DFT results

[DD-r2SCANH with spin-orbit coupling] BaSrB2O5 [P4/nbm]: DD-r²SCANH direct–fundamental gap difference Eg,dir − Eg = 0.03 eV